First-principles data

## tetragonal BaAuCdGe2 [I-4m2]
TM results
volume: 22.8 Å³/atom

## tetragonal ordered TiIn0.5Al0.5 [P4/mmm], +1.6% equibiaxial strain in (100)
AM05 results
volume: 17.5 Å³/atom

## Ni5Ag3In4 [P3m1]
MACE-MPA-0 (machine-learned potential) results
volume: 16.0 Å³/atom

## monoclinic Sr3Ca3HfO8 [C2/m], +1% uniaxial deformation along [001]
r²SCAN results
volume: 16.1 Å³/atom

## tetragonal Zn4O3Se [I-42m]
r²SCAN results
volume: 13.9 Å³/atom

## orthorhombic Pt5Ag3 [Amm2], +0.5% equibiaxial strain in (001)
GGA-PBEsol results
volume: 15.6 Å³/atom

## tetragonal Fe3TlCd2 [P4/mmm]
GGA-PBEsol results
volume: 16.0 Å³/atom

## rhombohedral Al6BSb7 [R3m]
r²SCAN results
volume: 28.0 Å³/atom

## rhombohedral Pd6Se [R-3m]
mBEEF results
volume: 15.0 Å³/atom

## TiCoIrPt [P4222]
r²SCAN results
volume: 14.4 Å³/atom

## SrNiPdSi [R3m]
WC results
volume: 19.4 Å³/atom

## Ga5N4P [I-4m2], +1% biaxial strain in the (001) plane
r²SCAN results
volume: 13.0 Å³/atom